First-principles data

rVV10 predicts that a neutral Sn-on-Ge antisite defect in Ge1 Sn1 Te3 (space group P-31m) (30-atom simulation cell, with respect to the elemental phases) has an E_form of 0.02 eV.
LDA predicts that a neutral Ga vacancy (site 2 of 2) in MgGa2SnN4 (space group Pm) (32-atom cell, from the pure elements) (remark: doubtful: it includes the strain energy of another functional's geometry) has an E_form of 7.82 eV.
r2SCAN+D3(BJ)-ATM predicts that a neutral H vacancy (site 2 of 2) in Al1 Cs1 F4 H4 O2 (space group C2/c) (24-atom simulation cell, with respect to the elemental phases) has an E_form of 3.50 eV.
LDA gives a neutral native Ti interstitial in N3 O1 Ti8 (space group C2/m) (36-atom simulation cell, with respect to the elemental phases) (remark: doubtful: it includes the strain energy of another functional's geometry) an E_form of 4.00 eV.
vdW-DF3-opt1 gives a neutral native Cu interstitial in B1 Cu1 Ir1 (space group Fdd2) (24-atom simulation cell, with respect to the elemental phases) (remark: doubtful: it includes the strain energy of another functional's geometry) an E_form of 1.38 eV.
r2SCAN+rVV10 gives a neutral O vacancy (site 6 of 8) in Hf1 O8 Sn3 (space group Cm) (36-atom simulation cell, with respect to the elemental phases) an E_form of 4.51 eV.
GGA-PBEsol gives a neutral Zn-on-Cd antisite defect (site 3 of 3) in ordered Cd0.75Zn0.25S0.25Se0.75 (space group Pm) (32-atom simulation cell, with respect to the elemental phases) an E_form of -0.09 eV.
HSE gives a neutral Ru vacancy (site 3 of 3) in Ir1 Ru7 Si8 (space group Fmmm) (32-atom simulation cell, with respect to the elemental phases) (remark: doubtful: it includes the strain energy of another functional's geometry) an E_form of 2.27 eV.
TM predicts that a neutral Zn vacancy in Ga4 Ir1 Zn1 (space group I4/mcm) (24-atom simulation cell, with respect to the elemental phases) (remark: doubtful: it includes the strain energy of another functional's geometry) has an E_form of 1.27 eV.
MACE-MPA-0 (machine-learned potential) gives a neutral In-on-Hf antisite defect (site 2 of 5) in Hf12 In3 Mg1 (space group P4/mmm) (32-atom simulation cell, with respect to the elemental phases) an E_form of 0.02 eV.
PET-OMat-S (machine-learned potential) predicts that a neutral Pb vacancy (site 2 of 3) in Mg2 Pb3 S3 Se2 (space group Cm) (30-atom simulation cell, with respect to the elemental phases) has an E_form of 1.82 eV.
HSE gives a neutral Sb-on-Pt antisite defect (site 1 of 3) in Ba2 Ga3 Pt4 Sb1 (space group C222) (30-atom simulation cell, with respect to the elemental phases) (remark: doubtful: it includes the strain energy of another functional's geometry) an E_form of 0.93 eV.